Computed values

CaCu2Sb2O4Se2 (I4/mmm), neutral point defect V_Cu, 44-atom host supercell, chemical potentials taken from the elemental phases; HSE06+D3(BJ) (remark: doubtful: it includes the strain energy of another functional's geometry); E_f: 1.76 eV